First-principles data

clean copper (111) surface, reaction [C6H6N]* + CoCp(CO)2 → C5H5* + [C6H6N]Co(CO)2 (CoCp(CO)2 = dicarbonyl(cyclopentadienyl)cobalt) at a full inhibitor layer of aniline (bound by aniline → C6H6N* + ½ H2; 5.4 per nm²), supercell area 1.48 nm², p_gas = 10 Pa by transition-state theory on optB88-vdW//r2SCAN+rVV10 (remark: not checked against measurements; from a constrained structure, not a true saddle; the final products' energy is unknown; the top may be a constrained point on the way into the layer; with estimated vibrations) => log10 of the net rate per site in s⁻¹, ignoring competing reactions (150 °C) -86.6, log10 of the net rate per site in s⁻¹, ignoring competing reactions (250 °C) -70.3, log10 of the net rate per site in s⁻¹, ignoring competing reactions (350 °C) -59.2
non-crystalline Si3N4 with 4.3 surface NH2 and 4.3 surface NH per square nanometer, bis(ethylcyclopentadienyl)ruthenium adsorbed on a full inhibitor layer of (3-aminopropyl)triethoxysilane (bound by APTES → SiC9H22NO3* + H*; 1.7 per nm²), less one molecule per cell,, 1.16 nm² supercell by r2SCAN+rVV10 (remark: not checked against measurements; one patch of a glass that a learned potential made; the slab has a lower form) => molecular adsorption energy (negative if bound) -1.20 eV
hydroxylated SiO2(101) in the α-cristobalite phase with 4.9 single (Q³) silanol sites per nm², tetrakis(ethylmethylamido)hafnium adsorbed, supercell area 1.63 nm², p_gas = 10 Pa by transition-state theory on HSE06-D3(BJ)//r2SCAN+rVV10 (remark: not checked against measurements) => log10 of the equilibrium fractional coverage by the intact molecule, ignoring reactions (250 °C) -4.9
bare TiN(100), reaction [C6H6N]* + ZrCp(NMe2)3 → NMe2* + [C6H6N]Zr(C5H5)(NMe2)2* (ZrCp(NMe2)3 = (cyclopentadienyl)tris(dimethylamido)zirconium) at a full inhibitor layer of aniline (bound by aniline → C6H6N* + ½ H2; 4.5 per nm²), less one molecule per cell,, 1.78 nm² cell, gas at 10 Pa by transition-state theory on optB88-vdW//r2SCAN+rVV10 (remark: not checked against measurements; with estimated vibrations) => log10 of the rate constant of the reaction from the adsorbed state in s⁻¹ (250 °C) -13.9
bare Co(0001), reaction Ru(EtCp)2 → Ru(EtCp)* + EtCp* (Ru(EtCp)2 = bis(ethylcyclopentadienyl)ruthenium) at a full inhibitor layer of bis(dimethylamino)dimethylsilane (bound by SiMe2(NMe2)2 → SiC6H17N2* + ½ H2; 0.7 per nm²), 1.47 nm² cell, gas at 10 Pa by transition-state theory on r2SCAN+rVV10 (remark: not checked against measurements; from a constrained structure, not a true saddle; the inhibitors move aside, over an unknown barrier; with estimated vibrations) => log10 of the rate constant of the reaction from the adsorbed state in s⁻¹ (250 °C) 9.5
OH-terminated wz-CoO(0001), 5.7 bridge-bonded OH per nm², a model for cobalt's native oxide, reaction C4H9S* + H2 → BuSH + H* at a full inhibitor layer of butanethiol (bound by BuSH + OH* → C4H9S* + H2O; 5.7 per nm²), supercell area 1.40 nm², p_gas = 10 Pa by transition-state theory on HSE06-D3(BJ)//r2SCAN+rVV10 (remark: r2SCAN+rVV10 missed its lab check on layers' densities and losses; a higher saddle may lie on the way; an unconfirmed saddle; the reference surface relaxed to a lower form; the surface rearranged as it relaxed) => log10 of the net rate per site in s⁻¹, ignoring competing reactions (150 °C) -14.3, log10 of the net rate per site in s⁻¹, ignoring competing reactions (250 °C) -10.7, log10 of the net rate per site in s⁻¹, ignoring competing reactions (350 °C) -8.6, log10 of the net rate per site in s⁻¹, ignoring competing reactions (450 °C) -7.1
clean platinum (111) surface, reaction MoO2Cl2 → MoO2Cl* + Cl* at a full inhibitor layer of acetic acid (bound by AcOH → C2H3O2* + ½ H2; 7.2 per nm²), 1.67 nm² supercell by rev-vdW-DF2//r2SCAN+rVV10 (remark: not checked against measurements; includes a rearrangement of the surface; the inhibitors move aside, over an unknown barrier) => reaction energy (from the separated reactants to the adsorbed products) -0.54 eV
a-InGaZnO4 slab with 6.9 surface OH per nm², reaction O-H* + Hf(NEtMe)4 → O-Hf(NEtMe)3* + HNEtMe (Hf(NEtMe)4 = tetrakis(ethylmethylamido)hafnium), 2.33 nm² supercell by r2SCAN+rVV10 (remark: one patch of a glass that a learned potential made; other bonds change too; the slab has a lower form) => Bader charge of the reacting O atom at the transition state -1.29 e, Bader charge of the reacting H atom at the transition state 0.55 e, Bader charge of the reacting Hf atom at the transition state 2.50 e, Bader charge of the reacting N atom at the transition state -1.26 e
bare C54 TiSi2(001) surface, reaction MoO2Cl2 → MoOCl2* + O* at a full inhibitor layer of ethanol (bound by EtOH → C2H5O* + H*; 5.1 per nm²), supercell area 1.57 nm², p_gas = 10 Pa by transition-state theory on r2SCAN+rVV10 (remark: not checked against measurements; from a constrained structure, not a true saddle; the inhibitors move aside, over an unknown barrier; the slab has a lower form; the top may be a constrained point on the way into the layer; with estimated vibrations) => Arrhenius activation energy of the reaction from the adsorbed state (400 °C) 0.25 eV, log10 of the prefactor of the reaction from the adsorbed state in s⁻¹ (400 °C) 10.8, log10 of the rate constant of the reaction from the adsorbed state in s⁻¹ (400 °C) 8.9, log10 of the reverse rate constant in s⁻¹ (400 °C) -1.5, log10 of the forward rate per site in s⁻¹, ignoring the reverse reaction (400 °C) -0.3
bare W(110), reaction Hf(NMe2)4 → C8H23HfN4* + H* (by C-H scission; Hf(NMe2)4 = tetrakis(dimethylamido)hafnium) at a full inhibitor layer of (3-aminopropyl)triethoxysilane (bound by APTES → SiC7H18NO2* + C2H5O*; 1.3 per nm²), 1.48 nm² cell, gas at 10 Pa by transition-state theory on optB88-vdW//r2SCAN+rVV10 (remark: not checked against measurements; its electronic state is in doubt; the reference layer relaxed to a lower form; with estimated vibrations) => log10 of the rate constant of the reaction from the adsorbed state in s⁻¹ (250 °C) -8.3
amorphous WO3 with 4.1 OH per nm² (a model of tungsten's native oxide), carrying the product of O-H* + Mo(NMe2)4 → O-Mo(NMe2)3* + HNMe2, reaction Mo(NMe2)3* + H2 → MoH(NMe2)2* + HNMe2, supercell area 1.46 nm², p_gas = 10 Pa by transition-state theory on optB88-vdW//r2SCAN+rVV10 (remark: not checked against measurements; one patch of a glass that a learned potential made; the precursor's own reaction is doubtful) => Arrhenius activation energy of the reaction from the adsorbed state (250 °C) 0.98 eV, log10 of the rate constant of the reaction from the adsorbed state in s⁻¹ (250 °C) 0.4, log10 of the reverse rate constant in s⁻¹ (250 °C) 4.7, Arrhenius activation energy of desorption of the gaseous product (250 °C) 1.14 eV, log10 of the rate constant of desorption of the gaseous product in s⁻¹ (250 °C) 6.3, log10 of the reaction probability per collision (250 °C) -12.1
non-crystalline RuO2 skin on Ru(0001) carrying 3.8 OH groups per nm² (native oxide of ruthenium, modelled), reaction Ru(EtCp)2 → C14H17Ru* + H* (by C-H scission; Ru(EtCp)2 = bis(ethylcyclopentadienyl)ruthenium) at a full inhibitor layer of acetic acid (bound by AcOH + OH* → C2H3O2* + H2O; 3.8 per nm²), supercell area 1.57 nm², p_gas = 10 Pa by transition-state theory on rev-vdW-DF2//r2SCAN+rVV10 (remark: not checked against measurements; an unconfirmed saddle; its electronic state is in doubt; one patch of a glass that a learned potential made; the product can fall back, so it assumes a further step that takes 1 s; with estimated vibrations) => log10 of the net rate per site in s⁻¹, ignoring competing reactions (150 °C) -17.4, log10 of the net rate per site in s⁻¹, ignoring competing reactions (250 °C) -16.9, log10 of the net rate per site in s⁻¹, ignoring competing reactions (350 °C) -16.5
clean molybdenum (110) surface, Mo(CO)6 adsorbed on a full inhibitor layer of butyltrihydroxysilane (bound by Si(nBu)(OH)3 → SiC4H11O3* + ½ H2; 5.2 per nm²), supercell area 1.54 nm², p_gas = 10 Pa by transition-state theory on r2SCAN+rVV10 (remark: not checked against measurements; the reference layer relaxed to a lower form; with estimated vibrations) => log10 of the equilibrium fractional coverage by the intact molecule, ignoring reactions (250 °C) -9.6
a-HfO2 slab with 6.7 surface OH per nm², reaction [C6H5N]H* + Y(MeCp)3 → [C6H5N]Y(MeCp)2* + MeCpH (Y(MeCp)3 = tris(methylcyclopentadienyl)yttrium) at a full inhibitor layer of aniline (bound by aniline + OH* → C6H6N* + H2O; 4.2 per nm²), supercell area 1.19 nm², p_gas = 10 Pa by transition-state theory on optB88-vdW//r2SCAN+rVV10 (remark: not checked against measurements; from a constrained structure, not a true saddle; one patch of a glass that a learned potential made; the final products' energy is unknown; with estimated vibrations) => log10 of the net rate per site in s⁻¹, ignoring competing reactions (150 °C) -33.8, log10 of the net rate per site in s⁻¹, ignoring competing reactions (250 °C) -28.0, log10 of the net rate per site in s⁻¹, ignoring competing reactions (350 °C) -24.0
Ge(100)-(2×1), with one H on each dimer atom, reaction Ge-H* + SiHCl3 → Ge-SiHCl2* + HCl, 1.28 nm² cell, gas at 10 Pa by transition-state theory on HSE06-D3(BJ)//r2SCAN+rVV10 (remark: r2SCAN+rVV10 missed its lab check on sticking probabilities; with estimated vibrations) => log10 of the rate constant of the reaction from the adsorbed state in s⁻¹ (250 °C) -3.5
a-Al2O3 slab with 7.2 surface OH per nm², reaction O-H* + MoO2(acac)2 → O-MoO2(acac)* + Hacac (MoO2(acac)2 = bis(acetylacetonato)dioxomolybdenum) at a full inhibitor layer of acetylacetone (enol) (bound by Hacac + OH* → C5H7O2* + H2O; 3.6 per nm²), supercell area 1.11 nm², p_gas = 10 Pa by transition-state theory on r2SCAN+rVV10 (remark: not checked against measurements; crowded by its periodic images; one patch of a glass that a learned potential made; the slab has a lower form; with estimated vibrations) => Arrhenius activation energy of the reaction from the adsorbed state (250 °C) 2.37 eV, log10 of the prefactor of the reaction from the adsorbed state in s⁻¹ (250 °C) 10.1, log10 of the rate constant of the reaction from the adsorbed state in s⁻¹ (250 °C) -12.7
(110)-oriented silicon terminated with one hydrogen per topmost surface atom, reaction Si-H* + Hf(MeCp)2Me(OMe) → Si-Hf(MeCp)2(OMe)* + CH4 (Hf(MeCp)2Me(OMe) = methoxo(methyl)bis(methylcyclopentadienyl)hafnium), 1.25 nm² supercell by optB88-vdW//r2SCAN+rVV10 (remark: r2SCAN+rVV10 missed its lab check on barriers) => activation barrier (from the adsorbed state) 1.53 eV, transition-state energy (relative to the separated reactants) 0.71 eV
amorphous TiO2 with adsorbed O-MoO2(acac)* (OH density 4.1 per nm²) from the reaction of MoO2(acac)2 with O-H* that releases acetylacetone, reaction MoO2(acac)* + H2 → MoHO2* + Hacac, 1.46 nm² supercell by optB88-vdW//r2SCAN+rVV10 (remark: not checked against measurements; a higher saddle may lie on the way; one patch of a glass that a learned potential made; the precursor's own reaction is doubtful) => activation barrier (from the adsorbed state) 1.60 eV, transition-state energy (relative to the separated reactants) 1.47 eV
bare WC(0001) with an outermost W layer, reaction Hf(NEtMe)4 → Hf(NEtMe)3* + NEtMe* (Hf(NEtMe)4 = tetrakis(ethylmethylamido)hafnium), 0.88 nm² supercell by optB88-vdW//r2SCAN+rVV10 (remark: r2SCAN+rVV10 missed its lab check on barriers; crowded by its periodic images) => transition-state energy (relative to the separated reactants) -2.72 eV
clean ruthenium (0001) surface, reaction Hf(NMe2)4 → C8H23HfN4* + H* (by C-H scission; Hf(NMe2)4 = tetrakis(dimethylamido)hafnium) at a full inhibitor layer of benzenethiol (bound by PhSH → C6H5S* + ½ H2; 1.9 per nm²), less one molecule per cell,, 1.57 nm² supercell by r2SCAN+rVV10 (remark: not checked against measurements) => transition-state energy (relative to the separated reactants) -2.41 eV, activation barrier (from the adsorbed state) 0.45 eV, shift of the transition-state energy by the inhibitor (inhibited less uninhibited surface, each at its best site) 1.16 eV, reaction energy (from the separated reactants to the adsorbed products) -3.13 eV